monoclinic Ba$_8$P$_4$SO (C2/m); MACE-MPA-0 (machine-learned potential) (remark: doubtful: the cell and its end members may not have kept one structure); energy relative to the composition-weighted average of Ba$_4$P$_2$O and Ba$_4$P$_2$S in their Cmce forms: 15.58 meV/atom